DFT results

When a neutral Ag vacancy (13-fold site) in TiAg2Cu3Al4 (space group Cm) (30-atom cell, from the pure elements) is calculated with HSE (remark: doubtful: it includes the strain energy of another functional's geometry), the formation energy is 0.29 eV. When a neutral titanium antisite on the hafnium site (next to 3 S and 3 Se) in Ti₂Hf₂SSe₇ (space group P3m1) (36-atom simulation cell, with respect to the elemental phases) is calculated with PET-OMAD-S (machine-learned potential) (remark: doubtful: it includes the strain energy of another functional's geometry), the formation energy is 0.80 eV.